crystal; space group; case; functional; lowest optical phonon at the zone centre (negative if imaginary) [cm⁻¹]
Al3AsGaSb3; R3m; -; DFT-r2SCAN; 43.69
InPtTiZn; F-43m; -; BEEF-vdW; 94.65
1T-PdSe2; P-3m1; +1.5% shear strain between [0001] and [1-100]; DFT-HSE06; 144.3
PbCl4; I-42m; at 6 GPa; r2SCAN+D3(BJ); 61.95